Calculated properties

orthorhombic Hf4Ta2TlPbB8 (No. 44) / r²SCAN / volume: 13.4 A^3/atom
monoclinic ordered Cs0.5Na0.5Sr3Nb8O16 (No. 6), ISPIN = 1 / r²SCAN / volume: 13.9 A^3/atom
hexagonal CuGa (No. 194) / r²SCAN+rVV10 / volume: 13.4 A^3/atom
LiY2I3 (I4/mmm) / r²SCAN+rVV10 / volume: 31.2 A^3/atom
Zr3Ta6PbSnC7 (P-3m1) / r²SCAN / volume: 14.2 A^3/atom
trigonal SnP2O6F2 (No. 147) / r²SCAN / volume: 13.8 A^3/atom
orthorhombic lithium strontium orthosilicate (No. 40) / HSE / volume: 11.2 A^3/atom
tetragonal Cs4AuI3 (No. 123) / r²SCAN+rVV10 / volume: 44.7 A^3/atom